HSE06 run on baddeleyite (ZrO2), substitutional nitrogen impurity at the oxygen site complexed with a substitutional silicon impurity at the zirconium site (remark: shallow levels aren't counted) finished: min. stable charge state = -1 e
HSE06 run on ferroelectric orthorhombic HfO2, substitutional lanthanum impurity at the hafnium site complexed with a substitutional zirconium impurity at the hafnium site (remark: shallow levels aren't counted) finished: min. stable charge state = -1 e
HSE06 run on α-quartz SiO2 in #154, substitutional boron impurity at the silicon site complexed with a substitutional magnesium impurity at the silicon site (remark: B_Si–Mg_Si(-3) may not be converged; shallow levels aren't counted) finished: min. stable charge state = -3 e